Simulation summary

With r²SCAN, we obtain for rhombohedral In4ZnN4S in No. 160 (biaxial ε∥ = -1%, (0001) plane) a V/N of 16.1 Å3/atom. Calculations on trigonal TiHf3P4 in No. 156 (7.5 GPa) with HSE06 yield a V/N of 16.5 Å3/atom.